Computed values

When a (010)-oriented surface of monoclinic AgFO (C2/m) (4.8 Å film) is calculated with PBEsol, the ionization potential is 5.78 eV.

We ran PBEsol on a (110)-oriented surface of monoclinic Br3CsPd (C2/c) (19.0 Å film) and found that its ionization potential is 5.16 eV.

We ran r2SCAN on a (001)-oriented surface of monoclinic Cs2MoO2S2 (C2/c) (13.1 Å film) and found that its ionization potential is 5.75 eV.

When a (11-20)-oriented surface of rhombohedral F6KU (R-3) (11.5 Å film) is calculated with PBEsol, the ionization potential is 5.96 eV.

When the (0001) surface of CeBr3 (P63/m) (12.9 Å film) is calculated with HSE06, the ionization potential is 7.23 eV.

When the (11-20) surface of BaSrSbI (R3m) (7.3 Å film) is calculated with PBEsol, the ionization potential is 3.33 eV.

When a neutral Ga vacancy (V_Ga) (site 4 of 5) in a sheet of Ga5InSe5Te (36-atom cell) is calculated with HSE06 (remark: doubtful), the ionization potential is 5.57 eV.

When a (110)-oriented surface of tetragonal CdSn4Te5 (I4) (13.9 Å film) is calculated with r2SCAN, the ionization potential is 4.42 eV.

When a nanosheet of rhombohedral BaC2F2O6Pb2 (R-3m) (2 layers) is calculated with BEEF-vdW, the ionization potential is 5.47 eV.

Measurements on CuInS2 (I-42d) find an ionisation energy of 5.05 eV. When the (010) surface of CuInS2 (Pnma) (9.5 Å film) is calculated with HSE06, the ionization potential is 5.85 eV.

When a (100)-oriented surface of rhodium(III) oxide(II) (3.6 Å film) is calculated with r2SCAN+SOC, the ionization potential is 4.55 eV.

We ran PBEsol on the (100) surface of Hg2ZnO3 (Cmc21) (15.8 Å film) and found that its ionization potential is 5.15 eV.

When a sheet of ZrSn2SSe5 (Cm) (1 layer) is calculated with HSE12s, the ionization potential is 6.59 eV.

In experiments on AlSb (F-43m), the ionisation energy is 5.2 eV. We ran PBEsol on a (100)-oriented surface of tetragonal aluminum antimonide (P42/mnm) (11.2 Å film) and found that its ionization potential is 5.01 eV.

We ran WC on a sheet of ZrTeS4 and found that its ionization potential is 6.13 eV.

We ran r2SCAN on the (110) surface of ZnO2 (Pa-3) (5.2 Å film) and found that its ionization potential is 5.47 eV.